Simulation summary

Task: estimate the DFT-r2SCAN result for MnSc2Se2S2 (space group Imma).
Answer: enthalpy of formation -1.78 eV per atom